- 4H-carborundum (P6_3mc, #186), defect pair of nitrogen on the carbon site and fluorine at an interstitial site: HSE06 (remark: shallow levels aren't counted) maximum stable charge 2 e, lowest stable q 0 e
- alpha-aluminium oxide, defect pair of lanthanum on the aluminum site and magnesium on the aluminum site: HSE06 (remark: shallow levels aren't counted) maximum stable charge 2 e, lowest stable q -1 e
- α-quartz silicon dioxide, defect pair of arsenic on the silicon site and sulfur on the oxygen site: HSE06 (remark: shallow levels aren't counted) maximum stable charge 1 e, lowest stable q -1 e
- diamond cubic elemental silicon, hydrogen at an interstitial site: HSE06 (remark: shallow levels aren't counted) maximum stable charge 1 e, lowest stable q -1 e
- tungstenite (tungsten disulphide) (P6_3/mmc, #194), defect pair of carbon on the sulfur site and a sulfur-site vacancy: HSE06 (remark: shallow levels aren't counted) maximum stable charge 0 e, lowest stable q -1 e